Cu2CdSiSe2S2 (Fmm2) | r²SCAN | mean on site force constant (Cu) 60 N/m | mean on site force constant (Cd) 86 N/m | mean on site force constant (Si) 248 N/m | mean on site force constant (Se) 151 N/m | mean on site force constant (S) 157 N/m
Na6PbO5 (I4mm) | r²SCAN | mean on site force constant (Na) 67 N/m | mean on site force constant (Pb) 341 N/m | mean on site force constant (O) 126 N/m
AuAlSe2 (P42/m) | r²SCAN+rVV10 | mean on site force constant (Au) 109 N/m | mean on site force constant (Al) 157 N/m | mean on site force constant (Se) 148 N/m
CuGa2Cl8 (P21/c) | r²SCAN+rVV10 | mean on site force constant (Cu) 119 N/m | mean on site force constant (Ga) 236 N/m | mean on site force constant (Cl) 98 N/m
Hf3Pd4Bi2Sb2 (I-42m) | r²SCAN | mean on site force constant (Hf) 163 N/m | mean on site force constant (Pd) 151 N/m | mean on site force constant (Bi) 138 N/m | mean on site force constant (Sb) 155 N/m
AgMnIn4S8 (R3m) | r²SCAN | mean on site force constant (Ag) 61 N/m | mean on site force constant (Mn) 106 N/m | mean on site force constant (In) 122 N/m | mean on site force constant (S) 114 N/m
Al2SbAs (I-42d) | r²SCAN+rVV10 | mean on site force constant (Al) 146 N/m | mean on site force constant (Sb) 157 N/m | mean on site force constant (As) 167 N/m
Na4NpO5 (I4/m) | r²SCAN | mean on site force constant (Na) 69 N/m | mean on site force constant (Np) 671 N/m | mean on site force constant (O) 156 N/m
Cu2MnGaSe4 (I-4) | r²SCAN | mean on site force constant (Cu) 75 N/m | mean on site force constant (Mn) 114 N/m | mean on site force constant (Ga) 139 N/m | mean on site force constant (Se) 132 N/m
bowieite (Rh2S3) | r²SCAN | mean on site force constant (Rh) 262 N/m | mean on site force constant (S) 215 N/m
CoWO3F2 (Cmcm) | r²SCAN+U | mean on site force constant (Co) 161 N/m | mean on site force constant (W) 881 N/m | mean on site force constant (O) 312 N/m | mean on site force constant (F) 108 N/m
Cs2BiWO4(PO4) (Ibca) | r²SCAN | mean on site force constant (Cs) 39 N/m | mean on site force constant (Bi) 157 N/m | mean on site force constant (W) 1063 N/m | mean on site force constant (P) 952 N/m | mean on site force constant (O) 277 N/m